First-principles data

formula & case & method & remark & result \\
\hline
bare Mo(110) & MoO2Cl2 adsorbed on a full inhibitor layer of CF3C2H4SH (bound by CF3C2H4SH → C3H4SF3* + ½ H2; 5.9 per nm²), less one molecule per cell,, 1.54 nm² cell & r2SCAN+rVV10 & not checked against measurements; it binds more strongly between the inhibitors; the reference layer relaxed to a lower form & molecular adsorption energy (negative if bound) -0.46 eV \\
β-Si3N4(0001) with 6.0 OH and 6.0 NH per nm², carrying the product of O-H* + Ru(EtCp)(dmpd) → O-Ru(EtCp)* + Hdmpd & H2 adsorbed, 1.50 nm² supercell & transition-state theory on optB88-vdW//r2SCAN+rVV10 & not checked against measurements; includes a rearrangement of the surface; the reference surface relaxed to a lower form; the slab has a lower form & activation energy for molecular desorption from the Arrhenius equation at 250 °C 0.44 eV; log10 of the first-order rate constant for molecular desorption in s⁻¹ at 150 °C 10.0; log10 of the first-order rate constant for molecular desorption in s⁻¹ at 250 °C 11.1; log10 of the first-order rate constant for molecular desorption in s⁻¹ at 350 °C 11.7; log10 of the first-order rate constant for molecular desorption in s⁻¹ at 450 °C 12.2 \\
bare (0001) face of ruthenium & dimethylbis(methylcyclopentadienyl)hafnium adsorbed on a full inhibitor layer of butanethiol (bound by BuSH → C4H9S* + ½ H2; 5.7 per nm²), less one molecule per cell,, 1.57 nm² periodic slab, gas held at 10 Pa & transition-state theory on rev-vdW-DF2//r2SCAN+rVV10 & not checked against measurements; with estimated vibrations & log10 θ$_{mol}$,eq (fractional, non-reactive) at 250 °C -9.3 \\
a-SiO$_{2}$ with a surface OH coverage of 4.1 per nm² & HfCl4 adsorbed on a full inhibitor layer of octylphosphonic acid (bound by OctPO3H2 + OH* → PC8H18O3* + H2O; 4.1 per nm²), less one molecule per cell,, 1.45 nm² periodic slab, gas held at 10 Pa & transition-state theory on rev-vdW-DF2//r2SCAN+rVV10 & not checked against measurements; it binds more strongly between the inhibitors; one patch of a glass that a learned potential made; rates may be too high at low temperature; the reference layer relaxed to a lower form; the slab has a lower form; with estimated vibrations & log10 θ$_{mol}$,eq (fractional, non-reactive) at 250 °C -8.1 \\
Cu2O(100) with 5.6 bridging OH per nm² (a model of copper's native oxide), carrying the product of O-H* + CoCp2 → O-Co(C5H5)* + CpH & reaction Co(C5H5)* + H2 → CoH* + CpH, 1.43 nm² supercell & HSE06-D3(BJ)//r2SCAN+rVV10 & not checked against measurements; a spin crossing wasn't calculated; the precursor's own reaction is doubtful & apparent activation energy relative to the separated reactants 1.22 eV \\
distorted bare cubic TaN(100) surface & reaction Hf(NMe2)4 → C8H23HfN4* + H* (by C-H scission, on the surface's metal atoms; Hf(NMe2)4 = tetrakis(dimethylamido)hafnium), 1.54 nm² periodic slab, gas held at 10 Pa & transition-state theory on optB88-vdW//r2SCAN+rVV10 & r2SCAN+rVV10 missed its lab check on sticking probabilities; a structure isn't fully relaxed; includes a rearrangement of the surface; its electronic state is in doubt; the ideal slab's distortion is peculiar to this cell & Arrhenius activation energy at 250 °C, relative to the adsorbed state 0.68 eV; log10 of the rate constant from the adsorbed state in s⁻¹ at 250 °C 4.7 \\
a-HfO$_{2}$ with a surface OH coverage of 6.7 per nm² & tetrakis(dimethylamido)hafnium adsorbed on a full inhibitor layer of benzotriazole (bound by benzotriazole + OH* → C6H4N3* + H2O; 4.2 per nm²), 1.19 nm² supercell & transition-state theory on optB88-vdW//r2SCAN+rVV10 & not checked against measurements; one patch of a glass that a learned potential made; with estimated vibrations & activation energy for molecular desorption from the Arrhenius equation at 250 °C 0.97 eV; log10 of the first-order rate constant for molecular desorption in s⁻¹ at 150 °C 7.5; log10 of the first-order rate constant for molecular desorption in s⁻¹ at 250 °C 9.7; log10 of the first-order rate constant for molecular desorption in s⁻¹ at 350 °C 11.2 \\
Si$_{0.5}$Ge$_{0.5}$(100)(2×1) at 1 ML H coverage (one H on each dimer atom) & SiCl4 adsorbed, 1.22 nm² supercell & transition-state theory on HSE06-D3(BJ)//r2SCAN+rVV10 & not checked against measurements; one random arrangement of the alloy & log10 of the first-order rate constant for molecular desorption in s⁻¹ at 150 °C 11.2; log10 of the first-order rate constant for molecular desorption in s⁻¹ at 250 °C 12.0; log10 of the first-order rate constant for molecular desorption in s⁻¹ at 350 °C 12.6; log10 of the first-order rate constant for molecular desorption in s⁻¹ at 450 °C 13.0 \\
bare NiAl(110) surface & butanethiol adsorbed, 0.92 nm² supercell & optB88-vdW//r2SCAN+rVV10 & not checked against measurements & molecular adsorption energy (negative if bound) -0.86 eV \\
bare TiN(100) surface & dimethylbis(methylcyclopentadienyl)hafnium adsorbed, 1.78 nm² periodic slab, gas held at 10 Pa & transition-state theory on optB88-vdW//r2SCAN+rVV10 & not checked against measurements & log10 θ$_{mol}$,eq (fractional, non-reactive) at 250 °C -3.3 \\
(0001)-oriented 4H-SiC whose topmost Si atoms each carry one OH & reaction O-H* + HfCp(NMe2)3 → O-Hf(NMe2)3* + CpH (HfCp(NMe2)3 = (cyclopentadienyl)tris(dimethylamido)hafnium), 0.98 nm² supercell & optB88-vdW//r2SCAN+rVV10 & not checked against measurements; on the hexagonally stacked one of this polytype's two terraces; other bonds change too; the gaseous product is hardly bound there & reaction energy to the adsorbed products, relative to the separated reactants -0.79 eV \\
bare (111) face of platinum & reaction MoCl5 → MoCl4* + Cl* at a full inhibitor layer of pyridine (bound by pyridine → C5H4N* + ½ H2; 4.2 per nm²), 1.67 nm² periodic slab, gas held at 10 Pa & transition-state theory on rev-vdW-DF2//r2SCAN+rVV10 & not checked against measurements; a product has no bond to the surface, and might desorb; each molecule is taken to wait as the bound ion; with estimated vibrations & decadic logarithm of the reverse reaction rate constant, k in s⁻¹, at 400 °C 9.5 \\
bare TiC(100) surface & reaction RuCp2 → C10H9Ru* + H* (by C-H scission; RuCp2 = bis(cyclopentadienyl)ruthenium), 1.21 nm² periodic slab, gas held at 10 Pa & transition-state theory on r2SCAN+rVV10 & this method missed its lab check on sticking probabilities; the product can fall back, so it assumes a further step that takes 1 s & log10 of the net turnover frequency in s⁻¹ at 150 °C, neglecting competing reactions -2.5; log10 of the net turnover frequency in s⁻¹ at 250 °C, neglecting competing reactions -2.0; log10 of the net turnover frequency in s⁻¹ at 350 °C, neglecting competing reactions -1.7; log10 of the net turnover frequency in s⁻¹ at 450 °C, neglecting competing reactions -2.8 \\
bare Cu(111) & reaction HfCp(NMe2)3 → Hf(C5H5)(NMe2)2* + NMe2* (HfCp(NMe2)3 = (cyclopentadienyl)tris(dimethylamido)hafnium) at a full inhibitor layer of thiophene (bound by thiophene → C4H3S* + ½ H2; 4.7 per nm²), 1.48 nm² cell, gas at 10 Pa & transition-state theory on r2SCAN+rVV10 & not checked against measurements; from a constrained structure, not a true saddle; the inhibitors move aside, over an unknown barrier; with estimated vibrations & log10(A / s⁻¹) for the reaction from the adsorbed state at 250 °C 9.8; log10 of the rate constant from the adsorbed state in s⁻¹ at 250 °C -26.3 \\
bare (110) face of tungsten & HfCl4 adsorbed on a full inhibitor layer of butanethiol (bound by BuSH → C4H9S* + ½ H2; 6.1 per nm²), 1.48 nm² supercell & r2SCAN+rVV10 & not checked against measurements & molecular adsorption energy (negative if bound) -0.31 eV \\
bare TiSi$_{2}$ (C54) (001) & H2 adsorbed on a full inhibitor layer of butanethiol (bound by BuSH → C4H9S* + H*; 5.1 per nm²), 1.57 nm² periodic slab, gas held at 10 Pa & transition-state theory on rev-vdW-DF2//r2SCAN+rVV10 & r2SCAN+rVV10 missed its lab check on layers' densities and losses; the slab has a lower form & log10 θ$_{mol}$,eq (fractional, non-reactive) at 250 °C -7.0 \\
bare (111) face of rhodium & reaction [C4H9S]* + Hf(NMe2)4 → NMe2* + [C4H9S]Hf(NMe2)3 (Hf(NMe2)4 = tetrakis(dimethylamido)hafnium) at a full inhibitor layer of butanethiol (bound by BuSH → C4H9S* + ½ H2; 7.0 per nm²), less one molecule per cell,, 0.99 nm² periodic slab, gas held at 10 Pa & transition-state theory on rev-vdW-DF2//r2SCAN+rVV10 & not checked against measurements; a surface atom is drawn up, over an unknown barrier; an inhibitor lifts off the surface, over an unknown barrier; from a constrained structure, not a true saddle; its electronic state is in doubt; r2SCAN+rVV10's magnetism here may be an artefact; the reference layer relaxed to a lower form; with estimated vibrations & Arrhenius activation energy at 250 °C, relative to the adsorbed state 3.69 eV; log10 of the rate constant from the adsorbed state in s⁻¹ at 250 °C -27.1; log10 of the reaction probability per surface collision at 250 °C -41.7 \\
amorphous WO3 with 4.1 OH per nm² (a model of tungsten's native oxide) & reaction C6H11O* + H2 → C6H12O + H* at a full inhibitor layer of 3-hexyne (bound by hexyne + H* → C6H11*; 2.7 per nm²), 1.46 nm² cell, gas at 10 Pa & transition-state theory on rev-vdW-DF2//r2SCAN+rVV10 & r2SCAN+rVV10 missed its lab check on layers' densities and losses; one patch of a glass that a learned potential made & Arrhenius activation energy at 250 °C, relative to the adsorbed state 2.25 eV; log10 of the rate constant from the adsorbed state in s⁻¹ at 250 °C -10.5; decadic logarithm of the reverse reaction rate constant, k in s⁻¹, at 250 °C 1.6; log10 of the reaction probability per surface collision at 250 °C -24.5 \\
amorphous TiO2 with 4.1 OH per nm², carrying the product of O-H* + Ru(chd)(CO)3 → O-Ru(CO)3(chd·H)* & reaction Ru(CO)3(chd·H)* + H2 → RuH(CO)3(chd·H)* + H* (with that H on an atom that held the fragment), 1.46 nm² supercell & rev-vdW-DF2//r2SCAN+rVV10 & not checked against measurements; one patch of a glass that a learned potential made; the saddle may be that of another motion & activation barrier relative to the adsorbed state 1.14 eV; apparent activation energy relative to the separated reactants 1.04 eV \\
amorphous Al2O3 with 7.2 OH per nm² & reaction O-[C5H10F3Si]* + MoO2Cl2 → O-MoOCl2(O[C5H10F3Si])* at a full inhibitor layer of (dimethylamino)dimethyl(3,3,3-trifluoropropyl)silane (bound by SiMe2(C2H4CF3)(NMe2) + H* → SiC5H10F3* + C2H7N; 1.8 per nm²), 1.11 nm² cell, gas at 10 Pa & transition-state theory on HSE06-D3(BJ)//r2SCAN+rVV10 & not checked against measurements; one patch of a glass that a learned potential made; the product can fall back, so it assumes a further step that takes 1 s; the slab has a lower form; with estimated vibrations & log10 of the net turnover frequency in s⁻¹ at 250 °C, neglecting competing reactions -9.3; log10 of the net turnover frequency in s⁻¹ at 400 °C, neglecting competing reactions -9.6; log10 of the net turnover frequency in s⁻¹ at 550 °C, neglecting competing reactions -10.6 \\
bare tetragonal W2N(001), of the β-Mo2N type & reaction MoO2Cl2 → MoO2Cl* + Cl* at a full inhibitor layer of (dimethylamino)trimethylsilane (bound by SiMe3(NMe2) → SiC5H14N* + ½ H2; 2.0 per nm²), less one molecule per cell,, 1.46 nm² cell, gas at 10 Pa & transition-state theory on rev-vdW-DF2//r2SCAN+rVV10 & not checked against measurements; its electronic state is in doubt; the product can fall back, so it assumes a further step that takes 1 s; the slab has a lower form; with estimated vibrations & log10 of the net turnover frequency in s⁻¹ at 250 °C, neglecting competing reactions 1.8; log10 of the net turnover frequency in s⁻¹ at 400 °C, neglecting competing reactions 1.6; log10 of the net turnover frequency in s⁻¹ at 550 °C, neglecting competing reactions 1.5 \\
Ge(100)-(2×1) with two H per dimer, one on each dimer atom & MoO2Cl2 adsorbed, 1.28 nm² periodic slab, gas held at 10 Pa & transition-state theory on HSE06-D3(BJ)//r2SCAN+rVV10 & not checked against measurements & log10 θ$_{mol}$,eq (fractional, non-reactive) at 250 °C -6.8 \\
Si(100)-(2×1), with one H on each dimer atom, carrying the product of Si-H* + Ru(C6H6)(chd) → Si-Ru(C6H6)(chd·H)* & reaction Ru(C6H6)(chd·H)* + H2 → Ru(chd·H)(H2)* + C6H6 (with the co-reactant's H-H bond parted), 1.18 nm² supercell & rev-vdW-DF2//r2SCAN+rVV10 & not checked against measurements; a higher saddle may lie on the way; a lower path may exist & activation barrier relative to the adsorbed state 0.96 eV; apparent activation energy relative to the separated reactants 0.88 eV \\